Simulation summary

D019 WCo3, +1.6% biaxial strain in the (10-10) plane | DFT-PBEsol | calculated band gap: 0.00 eV
Pb2RuTaO6 (space group P4/mmm), at 5 GPa | r²SCAN+SOC | calculated band gap: 0.00 eV